Calculated properties

Pt-Pd-Fe compound PtPdFe3 in I4mm by MACE-MPA-0 (machine-learned potential) → ΔH_f -0.09 eV atom⁻¹
Au-Pd-In compound Au3PdIn in P3m1 by r²SCAN → ΔH_f -0.12 eV atom⁻¹